Calculated properties

When the complex formed by hydrogen at an interstitial site and an oxygen vacancy defect in HfSiO₄ (I4₁/amd) (charge -3, atom: Si with 1 H at 1.75 Å, 3 O at 1.76 to 1.79 Å and 1 Hf at 2.52 Å, 1.2 Å from the defect) is calculated with HSE06 ΔSCF on r2SCAN geometries (remark: such values missed their lab check; the frozen core may make Si's shifts 10 to 20% too large), the ΔE_B(Si 2p) relative to the perfect crystal is -3.21 eV. We ran PBEsol ΔSCF on HSE06 geometries on a Si atom (bonded to 4 O at 1.60 to 1.63 Å; bonded to the added O; 3.1 Å into the amorphous SiO2 from the interface) at a Si dangling bond (backed by three O) with added OH (charge 0; 2.6 Å into the amorphous SiO2 from the interface) in a stack of SiO2 on Si(001) (remark: atoms' shifts narrowly missed their lab check; one small model of the interface; the frozen core made Si's shifts 12% too large in test molecules; includes this model's interface dipole) and found that its silicon 2p core-electron binding energy relative to its average inside the Si with the defect absent is 3.56 eV, its silicon 2p chemical shift excluding final-state screening, referred to the average photoemission line inside the Si without the defect is 1.32 eV and its final-state relaxation part of the Si 2p chemical shift vs. the average line inside defect-free silicon is 2.24 eV. When a Si atom (bonded to 3 C at 1.89 to 1.95 Å and 1 Si at 2.46 Å; 1.8 Å from the defect's centre; 6.7 Å into the 4H-SiC from the interface) at a C vacancy (charge -2; 6.9 Å into the 4H-SiC from the interface) in a stack of SiO₂ on (11-20) 4H-SiC is calculated with r2SCAN ΔSCF on HSE06 geometries (remark: atoms' shifts narrowly missed their lab check; one small model of the interface; the frozen core made Si's shifts 12% too large in test molecules), the ΔE_B(Si 2p) relative to the same atom in the defect-free system is -1.74 eV.